{"compound": "Au2 In1 Mg1", "space_group": "Pm, No. 6", "method": "r²SCAN", "average net Bader charge per Mg atom [e]": 1.61, "average net Bader charge per Au atom [e]": -1.15, "average net Bader charge per In atom [e]": 0.69}
{"compound": "SrPt2O4", "space_group": "P-1", "method": "r²SCAN", "average net Bader charge per Sr atom [e]": 1.64, "average net Bader charge per Pt atom [e]": 1.18, "average net Bader charge per O atom [e]": -1.00}
{"compound": "Ba4Pd3Pt", "space_group": "Pmm2", "method": "r²SCAN", "average net Bader charge per Ba atom [e]": 1.17, "average net Bader charge per Pd atom [e]": -1.10, "average net Bader charge per Pt atom [e]": -1.37}
{"compound": "Sr2Ca6P", "space_group": "Fm-3m", "method": "r²SCAN", "average net Bader charge per Sr atom [e]": 0.76, "average net Bader charge per P atom [e]": -2.39}
{"compound": "CaPd4P2", "space_group": "Cmmm", "method": "r²SCAN", "average net Bader charge per Ca atom [e]": 1.43, "average net Bader charge per Pd atom [e]": -0.21, "average net Bader charge per P atom [e]": -0.30}
{"compound": "CaHfTiPt2", "space_group": "I-4m2", "method": "r²SCAN", "average net Bader charge per Ca atom [e]": 1.42, "average net Bader charge per Hf atom [e]": 1.55, "average net Bader charge per Ti atom [e]": 1.38, "average net Bader charge per Pt atom [e]": -2.17}
{"compound": "As1 Pd6 Sn2", "space_group": "P-62m, No. 189", "method": "r²SCAN", "average net Bader charge per Pd atom [e]": -0.25, "average net Bader charge per Sn atom [e]": 0.71, "average net Bader charge per As atom [e]": 0.09}
{"compound": "Cu3 Ga4 Y2 Zn1", "space_group": "P-4m2, No. 115", "method": "r²SCAN", "average net Bader charge per Y atom [e]": 1.72, "average net Bader charge per Cu atom [e]": -0.64, "average net Bader charge per Zn atom [e]": -0.20, "average net Bader charge per Ga atom [e]": -0.32}
{"compound": "As2 Mn1 Rh1", "space_group": "Pmc2_1, No. 26", "method": "r²SCAN", "average net Bader charge per Mn atom [e]": 0.83, "average net Bader charge per Rh atom [e]": -0.10, "average net Bader charge per As atom [e]": -0.36}
{"compound": "K5 Se3", "space_group": "I4/m, No. 87", "method": "r2SCAN+rVV10", "average net Bader charge per K atom [e]": 0.77, "average net Bader charge per Se atom [e]": -1.29}
{"compound": "Cs2 Np1 O6 Sr1", "space_group": "Fm-3m, No. 225", "method": "r²SCAN", "average net Bader charge per Cs atom [e]": 0.86, "average net Bader charge per Sr atom [e]": 1.65, "average net Bader charge per Np atom [e]": 2.91, "average net Bader charge per O atom [e]": -1.05}
{"compound": "Ga4 Ni5 Sr2", "space_group": "Fmmm, No. 69", "method": "r²SCAN", "average net Bader charge per Sr atom [e]": 1.36, "average net Bader charge per Ni atom [e]": -0.50, "average net Bader charge per Ga atom [e]": -0.06}